First-principles data

At the MACE-MPA-0 (machine-learned potential) level, ZrTi₂CuGa₂ [I4/mmm] shows a lowest optical phonon frequency at Γ (imaginary shown as negative) of 80.64 cm⁻¹.
According to r²SCAN+rVV10, ZrTi₃Ag₄ [P4mm] (remark: doubtful: it includes the strain energy of another functional's geometry) has a formation energy from the elements of -0.05 eV per atom.
According to DFT (PBEsol), Ca₅MgS₆ [C2/m] (remark: without LO-TO splitting) has a top zone-centre optical mode of 287 cm⁻¹.
According to MACE-MPA-0 (machine-learned potential), Zn₂Sn₂PAs₃ [C2] has an average volume per atom of 25.4 Å3/atom.
According to SevenNet-l3i5 (machine-learned potential), PbHOBr [P6₃mc] has an average volume per atom of 21.0 Å3/atom.
At the revM11 level, tin(IV) oxide [Pa3̄] (in the PbO₂ lattice) shows a calculated bandgap of 6.07 eV. Experimentally, unstrained SnO2 (rutile, P42/mnm) has a band gap of 3.5 eV.
According to SevenNet-0 (machine-learned potential), Cd₃Ir₂Ag [P4/mmm] has a Γ-point frequency of the computational cell's topmost phonon branch of 169.9 cm⁻¹.
At the DFT (PBEsol) level, GaAl₄BN₆ [Cm] (remark: without LO-TO splitting) shows a top zone-centre optical mode of 957 cm⁻¹.